First-principles data

r2SCAN meta-GGA predicts that Ga substituting for Zn in CdHg2ZnS4 [R3m] (1 in 4) has an energy of substitution of 1.0 eV. r2SCAN+D3(BJ)-ATM gives a Li-for-Pd substitution in Nb2Pd [P4/nmm] (1/8 substitution) an energy of substitution of 1.0 eV. HSE06 hybrid DFT predicts that a Ta-for-Nb substitution in TiNb2Sn [P42/mmc] (1/16 substitution) has an energy of substitution of 0.2 eV. SevenNet-0 (machine-learned potential) gives a Cu-for-Fe substitution in Mn3FeB4 [Pm] (1/4 substitution) an energy of substitution of 1.5 eV. r2SCAN meta-GGA gives a Ta-for-In substitution (7-fold site) in Pd3In7 [Im-3m] (1/28 substitution) an energy of substitution of 2.3 eV. r2SCAN+SOC gives a Sb-for-Zn substitution in AgZnBi [C2/m] (1/8 substitution) (remark: doubtful: it includes the strain energy of another functional's geometry) an energy of substitution of 0.6 eV. HSE06 hybrid DFT predicts that a Cu-for-Ir substitution in Ti6IrBi [Pm-3] (1/4 substitution) has an energy of substitution of 2.6 eV. r2SCAN+rVV10 gives a Cl-for-S substitution in CuIn3P2S2 [P-4m2] (1/8 substitution) an energy of substitution of 0.8 eV.